Computed values

Crystal  System  Functional  Remark  C_Q(⁷¹Ga) [MHz]  Electric-field-gradient (EFG) asymmetry η
a-InGaZnO4 (cooling rate 270 K/ps)  Ga atom (bonded to 5 O; 2.71 Å from the defect) at interstitial H (charge +1; as a hydroxyl; nearest metals Ga at 2.5 Å, Zn at 2.5 Å, Ga at 2.7 Å, Ga at 3.4 Å and In at 3.4 Å)  r²SCAN  such values missed their lab check; a learned potential made the glass  -9.9  0.82